Computed values

[HSE06 on r2SCAN geometries] gallium monophosphide (GaP) [F-43m], Ga knock-on, one simulation of a primary knock-on atom with 4 bonds to phosphorus, 0 K cell of 144 atoms, launched with 18.8 eV roughly 3° off [100] and 53° from head-on toward a bonded neighbor, launch line passing 1.8 Å from the phosphorus atom 4.2 Å ahead (remark: not checked against measurements): stored energy of the relaxed damage = 7.13 eV